Calculated properties

| crystal | symmetry | system | theory | remark | result |
|---|---|---|---|---|---|
| an extra Mn atom in amorphous HfSiO4 | - | charge +3, Fermi level at mid-gap, mean over cells' lowest sites | HSE06 on r2SCAN geometries | not checked against measurements; a learned potential made the glass | solution energy relative to a free manganese atom -2.27 eV |
| TaSi2 | P6222 | Sn on Ta's site | PBEsol on r2SCAN geometries | not checked against measurements | solution energy of Sn relative to bulk Sn and bulk Ta 5.34 eV |
| amorphous GeO$_{2}$ with one added Rh atom | - | charge q = +2, E$_{F}$ − E$_{VBM}$ = E$_{g}$/2, mean of the per-cell minimum-energy sites | DD-PBE0 on r2SCAN geometries | not checked against measurements; a learned potential made the glass | solution energy relative to a free rhodium atom -3.30 eV |
| Ni3Si | Pm-3m | interstitial Br, most stable site, Br takes a site of Si and pushes that atom out, Br next to 10 Ni, one Si atom moved from its own site to a site of Ni, host Ni displaced off the lattice sites, Br taken from HBr with release of H2 | PBEsol on rescaled r2SCAN geometries | not checked against measurements; the small cell strains the interstitial, raising its energy | solution energy E$_{sol}$ excluding zero-point energy 7.89 eV; heat of solution with the ZPE correction calculated in r2SCAN 7.90 eV |